Computed values

According to HISS, a (10$\bar{1}$0) slab of Sc$_{3}$NiAl$_{3}$Si$_{2}$ (P$\bar{6}$2m) (22.7 Å film) has a calculated band gap of 0.0 eV. According to HSE06, a (010) slab of Hg$_{2}$ZnTe$_{3}$ (Cc) (13.5 Å film) has a calculated band gap of 1.3 eV.